Calculated properties

At the DFT-HSE06 level, monoclinic HfTi3O8 (C2/m, no. 12) (-1.5% uniaxial strain parallel to [001]) shows a computed bandgap of 3.4 eV.